Computed values

r2SCAN+D3(BJ)-ATM predicts that neutral interstitial He in Rb2ReCl6 [Fm-3m] (36-atom cell) (remark: not the ground state) has a total spin magnetic moment of the cell of 12 μ_B and a largest atomic spin magnetic moment of 2.065 μ_B.